DFT results

| Crystal | Symmetry | Functional | Remark | Bulk over shear modulus | Longitudinal sound speed [km/s] | Transverse sound speed [km/s] | Mean sound speed [km/s] | Debye temperature [K] | Minimum lattice thermal conductivity [W/(m K)] |
|---|---|---|---|---|---|---|---|---|---|
| C8H10FeN4O6S2 | P-1 | r2SCAN+rVV10 | - | 2.33 | 4.99 | 2.61 | 2.92 | 407 | 1.2 |
| ordered AgIn0.5Ga0.5Te2 | I-4 | r2SCAN+rVV10 | - | 3.06 | 3.36 | 1.60 | 1.80 | 170 | 0.36 |
| Ba2Sr2Zn | I4/mmm | r2SCAN meta-GGA | metallic, and in good metals electrons carry most of the heat | 1.60 | 2.71 | 1.58 | 1.75 | 142 | 0.24 |
| Pd2AuZn9 | P4/mmm | r2SCAN meta-GGA | metallic, and in good metals electrons carry most of the heat | 3.72 | 4.20 | 1.87 | 2.11 | 260 | 0.75 |
| TeO3 (tellurium(VI) oxide) | Pnna | r2SCAN meta-GGA | - | 1.82 | 5.18 | 2.92 | 3.24 | 411 | 1.1 |
| VRh6Ga | P4/mmm | r2SCAN meta-GGA | metallic, and in good metals electrons carry most of the heat | 2.09 | 6.10 | 3.30 | 3.68 | 459 | 1.2 |
| La3Ga2Al4 | C2/m | r2SCAN meta-GGA | metallic, and in good metals electrons carry most of the heat | 1.28 | 5.28 | 3.27 | 3.60 | 367 | 0.77 |
| Hf2Cr3Co | C2/m | r2SCAN meta-GGA | metallic, and in good metals electrons carry most of the heat | 1.77 | 4.44 | 2.52 | 2.80 | 337 | 0.86 |
| La2MnAlS6 | P21/c | r2SCAN meta-GGA | - | 2.02 | 5.19 | 2.83 | 3.16 | 341 | 0.79 |
| Ni3Ga2S2 | R-3m | r2SCAN meta-GGA | metallic, and in good metals electrons carry most of the heat | 2.27 | 4.86 | 2.56 | 2.86 | 353 | 0.95 |
| Y2Te3 (diyttrium tritelluride) | Fddd | r2SCAN+rVV10 | - | 1.52 | 3.51 | 2.08 | 2.30 | 211 | 0.40 |
| Ca2LaZn3 | P4/mmm | r2SCAN meta-GGA | metallic, and in good metals electrons carry most of the heat | 1.77 | 3.86 | 2.19 | 2.44 | 248 | 0.53 |